Calculated properties

Task: estimate the PBEsol ΔSCF on HSE06 geometries result for a Ga atom (bonded to 2 O at 1.78 to 2.04 Å and 2 N at 1.91 to 1.92 Å; 2.0 Å from the defect's centre; 0.7 Å into the GaN from the interface at the Ga face (0001) of GaN) at an N vacancy (charge 0; spin moment 1 μB; 1.3 Å into the GaN from the interface at the Ga face (0001) of GaN) in a stack of SiO2 on polar-face GaN (remark: atoms' shifts narrowly missed their lab check; one small model of the interface; atoms move off their sites).
Answer: initial-state part of the Ga 2p shift (relative to the mean line inside the GaN without the defect) -0.19 eV and final-state (screening) part of the Ga 2p shift (relative to the mean line inside the GaN without the defect) 0.35 eV

Task: estimate the PBEsol ΔSCF on HSE06 geometries result for a Ga atom (bonded to 3 N at 1.95 to 2.00 Å; 1.9 Å from the defect's centre; 0.9 Å into the GaN from the interface at the Ga face (0001) of GaN) at an N vacancy (charge 0; spin moment 1 μB; 1.6 Å into the GaN from the interface at the Ga face (0001) of GaN) in a stack of pseudomorphic Al0.25Ga0.75N on GaN(0001) (remark: atoms' shifts narrowly missed their lab check; one small model of the interface; the alloy is an ordered stand-in).
Answer: initial-state part of the Ga 2p shift (relative to the mean line inside the GaN without the defect) 0.39 eV and final-state (screening) part of the Ga 2p shift (relative to the mean line inside the GaN without the defect) -0.55 eV